Crystal  Space group  experimental value  Functional  Result
rhombohedral Ga2HgS2  No. 166  -  rev-vdW-DF2  ρ 5.47 g cm⁻³; energy above the convex hull of competing phases 23 meV atom⁻¹
triclinic Ag16RuS16Sn7Te8  No. 1  -  r²SCAN+rVV10  ρ 5.62 g cm⁻³; energy above the convex hull of competing phases 104 meV atom⁻¹; cohesive energy per atom 3.36 eV atom⁻¹
monoclinic O9ScV3  No. 15  -  r²SCAN+U  ρ 2.65 g cm⁻³; energy above the convex hull of competing phases -2 meV atom⁻¹
Ca16ScAl23O52  I-4  -  r2SCAN  ρ 2.60 g cm⁻³; energy above the convex hull of competing phases 50 meV atom⁻¹; cohesive energy per atom 6.19 eV atom⁻¹
orthorhombic AlBr8Ta  No. 63  -  r²SCAN+rVV10  ρ 4.43 g cm⁻³; energy above the convex hull of competing phases 6 meV atom⁻¹; cohesive energy per atom 3.52 eV atom⁻¹
cubic palladium diselenide  -  PdSe2 (distorted pyrite-type orthorhombic, Pbca): density 6.77 g/cm³  r2SCAN  ρ 7.24 g cm⁻³; energy above the convex hull of competing phases 43 meV atom⁻¹; cohesive energy per atom 3.33 eV atom⁻¹; density of states at the Fermi level 0.60 per eV per atom
tetragonal bismuth oxyselenide (Bi2O2Se)  No. 139  -  optB86b-vdW  ρ 9.41 g cm⁻³; energy above the convex hull of competing phases -63 meV atom⁻¹
niggliite (PtSn)  -  density 13.18 g/cm³ (niggliite, nickeline group)  PBEsol  ρ 13.01 g cm⁻³; energy above the convex hull of competing phases -77 meV atom⁻¹; density of states at the Fermi level 0.36 per eV per atom